First-principles data

| crystal | system | theory | remark | E(TS) − E(adsorbed reactants) [eV] | barrier height relative to the separated reactants [eV] | reverse activation energy relative to the adsorbed products [eV] | overall energy barrier (largest increase from any state to a subsequent one, including desorption) [eV] |
|---|---|---|---|---|---|---|---|
| bare α-quartz SiO2(0001), closed by siloxane bridges | etch step (*O)SiF3 + HCl(g) → *OH + SiClF3(g) (HCl breaking the last Si-O back bond; once the site has reacted with 3 HF), 1.44 nm² cell | HSE06-D3(BJ)//r2SCAN+rVV10 | r2SCAN+rVV10 missed its lab check on barriers | 1.40 | 1.14 | 1.13 | 1.40 |